Computed values

[DSH] KRb₄H₅ [R3̄m], -2% biaxial strain in the (0001) plane: calculated band-gap energy = 5.77 eV